First-principles data

compound & case & theory & highest occupied orbital energy (0.6 Å apart) [eV] & highest occupied orbital energy (0.7 Å apart) [eV] & highest occupied orbital energy (0.8 Å apart) [eV] & highest occupied orbital energy (0.9 Å apart) [eV] & highest occupied orbital energy (1 Å apart) [eV] & highest occupied orbital energy (1.1 Å apart) [eV] \\
\hline
isolated Be⁰–N⁰ atom pair & lowest electronic state found & scalar-relativistic r2SCAN & -4.72 & -4.62 & -5.02 & -6.38 & -6.35 & -5.92 \\